With r2SCAN+rVV10, we obtain for an unsupported 2-cation-layer ZrO₂ (110) slab cleaved from the tetragonal P42/nmc phase (indices w.r.t. 3.6×3.6×5.2 Å cell, O swapped for 2 F on both sides, 2× per side per 26 Å²) (remark: not checked against measurements; the film left that phase as it relaxed, and what it became depends on the search) a half the slab's total excess 2D stress along the 5.08 Å lattice vector (tensile positive) of -0.44 N/m, an excess in-plane normal force per unit width per face perpendicular to the 5.08 Å cell edge (positive in tension) of -2.24 N/m and an absolute in-plane excess shear stress per surface parallel to the 5.08 Å cell edge of 0.00 N/m.